crystal, case, theory, ground-state q_Bader(P) [e]
4H-SiC, "phosphorus on the carbon site, 4H polytype, charge +1, on the C site with 4 Si at 1.89 Å, atom: P with 4 Si at 2.14 to 2.15 Å, part of the defect", r2SCAN meta-GGA, -2.03